## fluorinated monoclinic HfO2(001), with 7.6 bridging F per nm², C atom (bonded to 4 F) of intact adsorbed CF4, coverage 0.95 per nm²
PBEsol ΔSCF on r2SCAN+rVV10 geometries results
remark: not checked against measurements; one of several forms of this termination; the surface is metastable, as it has a lower form
C 1s core-level shift with respect to C bound to 4 F atoms in gaseous CF4: -0.41 eV